DFT results

Formula & Symmetry & Method & Remark & Maximum zone-center phonon frequency (no LO-TO splitting) [cm⁻¹] \\
\hline
cubic Sr$_{6}$SiO$_{8}$ & Fm$\bar{3}$m, no. 225 & r2SCAN & without LO-TO splitting & 536 \\